formula  space group  system  method  remark  result
HZO (HfZrO4)  Cmmm  Cr_Zr defect, in the growth environment that most promotes this defect  r2SCAN with HSE06 band edges  -  defect formation energy of the +2 charge state for EF at the valence band edge -0.98 eV; defect formation energy of the +1 charge state for EF at the valence band edge -0.11 eV
MgMnCo2C  P4/mmm  -  r2SCAN+SOC  -  MCA constant -1.15 MJ/m³; E_MAE -0.14 meV per magnetic atom
kyawthuite (bismuth antimonate)  C2/c  Bi_Sb defect, in the growth environment that most promotes this defect  r2SCAN with HSE06 band edges  further charges may be stable  defect formation energy of the 0 charge state for EF at the valence band edge 1.21 eV
Cs6Cl5  C2/m  -  r2SCAN+rVV10 shifted to the HSE06 gap  -  n (λ = 589 nm, E at 29° to a) 1.11; real part of the refractive index for E ∥ b at 589 nm 1.19; n at 589 nm along the indicatrix axis 49° from the crystallographic c axis 1.26
AuAgLa  P-6m2  197Au Mössbauer parameters  r²SCAN  -  quadrupole splitting ΔEQ of Au 3.16 mm/s; electric field gradient Vzz at Au 29.8 ×10²¹ V/m²; electric field gradient asymmetry η at the gold nucleus 0.00
IrLa4Si3  Pmm2  193Ir Mössbauer parameters  r²SCAN  -  quadrupole splitting ΔEQ of Ir 3.19 mm/s; electric field gradient Vzz at Ir 20.7 ×10²¹ V/m²; electric field gradient asymmetry η at the iridium nucleus 0.04
CoRhAl2  P4/mmm  -  r2SCAN+SOC  -  MCA constant 0.38 MJ/m³; E_MAE 0.12 meV per magnetic atom
FeK6F12  R-3  -  r2SCAN+U  -  saturation magnetisation μ_0M_s 0.067 T
IrSc2Sr3O9  P-3m1  -  r²SCAN  -  electric field gradient Vzz at Ir 0.79 ×10²¹ V/m²; electric field gradient asymmetry η at the iridium nucleus 0.76
ScCuOSe  P4/nmm  electrons as charge carriers  HSE06+SOC  -  maximum power factor per unit relaxation time (PF/τ) at 300 K 24 ×10¹⁰ W/(m K² s); maximum power factor per unit relaxation time (PF/τ) at 600 K 56 ×10¹⁰ W/(m K² s); maximum power factor per unit relaxation time (PF/τ) at 900 K 79 ×10¹⁰ W/(m K² s)
cubic pyrochlore Re2Cd2O7  -  -  PBE+D3  -  μ_spin(Re) 0.00 μ_B
Zn3YN3  P6_3/mmc  -  HSE06+SOC  -  intrinsic carrier concentration at 900 K 3.8e+14 cm^-3
Sr3Au2In3  Cmcm  197Au Mössbauer spectrum  r²SCAN  -  quadrupole splitting ΔEQ of Au 2.12 mm/s; electric field gradient Vzz at Au 19.9 ×10²¹ V/m²; electric field gradient asymmetry η at the gold nucleus 0.12
PbxSn1−xSe (x = 0.867)  Fm-3m  substitutionally disordered alloy  HSE06  -  calculated VBM–CBM gap 0.53 eV
MgTiIr4Zn2  P4/mmm  -  r²SCAN  -  electric field gradient Vzz at Ir -2.44 ×10²¹ V/m²; electric field gradient asymmetry η at the iridium nucleus 0.32; Ir NQCC (absolute value) 48.1 MHz; max. NQR freq. (Ir) 24.5 MHz
Al3GaV4  C2/m  -  r²SCAN  -  energy above hull (E_hull) 32 meV per atom
AuZr3S  Cmcm  -  r²SCAN  -  hyperbolic window width 0.00 eV
β-HgS  F-43m  Li on Hg's site  HSE06  further charges may be stable  (+1/−1) CTL above the VBM 0.12 eV; (+1/−1) CTL below the CBM 0.27 eV
Ni2Mg2Sc3  Cmmm  -  r²SCAN  -  antiferromagnetic ordering temperature 66 K; T_ord (mean field) 86 K
RuAg3O4  P4_122  -  r²SCAN  -  antiferromagnetic ordering temperature 105 K; T_ord (mean field) 159 K; paramagnetic Curie–Weiss temperature -34 K; magnon energy bandwidth 44 meV; maximum spin-wave velocity 8.7 km/s
Rb2PdI2Cl4  I4/mmm  -  r2SCAN+rVV10 shifted to the HSE06 gap  -  index of refraction at 589 nm 2.23
LaC2IO6  C2/c  temperature: 300 K  r²SCAN  -  a-axis lattice thermal conductivity of a single 100 nm grain 2.6 W/(m·K); lattice thermal conductivity κL of an individual 100 nm crystallite along the b axis 2.1 W/(m·K); c-axis lattice thermal conductivity of a single 100 nm grain 3.3 W/(m·K)
Mn3Fe5  Cmmm  -  r2SCAN+SOC  -  MCA constant 0.013 MJ/m³; E_MAE 0.0010 meV per magnetic atom
GaZnCuSe3  Cm  Cu_Zn defect  DD-RSH-CAM  -  (0/−1) CTL above the VBM 0.63 eV; (0/−1) CTL below the CBM 1.10 eV